Simulation summary

formula	system	method	remark	result
bare monoclinic HfO2(-111)	reaction MgCp2 → Mg(C5H5)* + C5H5* (dissociative adsorption), 1.31 nm² cell	HSE06-D3(BJ)//r2SCAN+rVV10	not checked against measurements	reactant adsorption energy (negative if bound) -1.14 eV; reaction energy relative to the separated reactants -2.27 eV; reaction energy from separated reactants to product at the most stable site found -2.53 eV
α-cristobalite SiO₂(101) with a single-silanol density of 4.9 nm⁻²	reaction O-SiH2(NEt2)* + NH3 → O-SiH(NH2)(NEt2)* + H2 (co-reactant's ligand exchange; following O-H* + SiH2(NEt2)2 → O-SiH2(NEt2)* + HNEt2; the grafted Si is bonded to one O of the surface), periodic cell with a 1.63 nm² cross section	rev-vdW-DF2//r2SCAN+rVV10	not checked against measurements	reactant adsorption energy (negative if bound) -0.66 eV; E(separated products) − E(separated reactants) -0.63 eV; ΔE (separated reactants → adsorbed products, before desorption) -0.70 eV; energy cost of releasing the product molecule from the surface into the gas phase 0.08 eV
otherwise unpassivated InN(10-10) surface	reaction H2(g) + Cl* → H* + HCl(g) (exchange with a surface group; the molecule's H atom bonds to the surface group's Cl atom, and the rest of the molecule stays on the surface) at a surface In atom, adjacent N-H group, surface supercell of 1.61 nm²	RPBE//r2SCAN+rVV10	not checked against measurements	adsorption energy before reaction (negative if bound) 0.11 eV; energy of reaction between isolated reactants and isolated products 1.05 eV; reaction energy ΔE, separated reactants → adsorbed products (before desorption) 0.99 eV; E_des (product) 0.06 eV
Si(110), with one H on each top Si atom	etch step (*Si)(*SiH)2SiBr + HBr(g) → (*SiH)2SiBr2 + *SiH (HBr breaking the Si-Si back bond), 1.25 nm² cell	rev-vdW-DF2//r2SCAN+rVV10	not checked against measurements	reactant adsorption energy (negative if bound) -0.22 eV; reaction energy from separated reactants to product -0.43 eV
β-Si3N4(0001) with 6.0 NH2 and 6.0 NH per nm²	etch step (*N)SiF3 + FNO(g) → *N(NO) + SiF4(g) (FNO breaking the last Si-N back bond; once the site has reacted with 2 HF), 1.50 nm² cell	rev-vdW-DF2//r2SCAN+rVV10	not checked against measurements	reactant adsorption energy (negative if bound) -0.57 eV; E(separated products) − E(separated reactants) -1.21 eV; reaction energy from separated reactants to separated products at the most favorable site found -1.31 eV; energy of the adsorbed products relative to the separated reactants -1.39 eV; energy required to desorb the volatile reaction product 0.17 eV
(111)-oriented germanium in which every top surface atom carries one H atom	etch step (*Ge)3GeH + I(g) → (*Ge)3Ge• + HI(g) (I• taking H), periodic slab with a lateral area of 1.25 nm²	HSE06-D3(BJ)//r2SCAN+rVV10 with a ωB97M-V cluster correction	not checked against measurements; its electronic state is in doubt; without the halogen atom's spin-orbit coupling	reactant adsorption energy (negative if bound) -0.39 eV
clean AlN(10-10) surface	reaction In(CH3)3(g) → In(CH3)2* + CH3* (dissociative adsorption; In(CH3)2 goes to the N atom and CH3 to the Al atom) at two top atoms that face each other across a trough (bare Al and bare N), 1.23 nm² slab cell	RPBE//r2SCAN+rVV10	not checked against measurements	adsorption energy before reaction (negative if bound) -0.79 eV; reaction energy relative to the separated reactants -1.01 eV
bare α-Al2O3(0001)	reaction SiH2(NHtBu)2 → SiH2(NHtBu)* + NHtBu* (dissociative adsorption), periodic cell with a 1.37 nm² cross section	HSE06-D3(BJ)//r2SCAN+rVV10	not checked against measurements; includes a rearrangement of the surface; that state lies past the path's highest saddle	reactant adsorption energy (negative if bound) -3.49 eV